Simulation summary

* Cu2HgSiS3Se [Cm]: HSE lattice parameter a 7.854 Å, b 7.819 Å, unit cell dimension c 6.553 Å, calculated density 5.431 g/cm³, average nearest-neighbor distance ⟨dNN⟩ 2.259 Å, ∠(a, c) of the conventional cell 126.2 °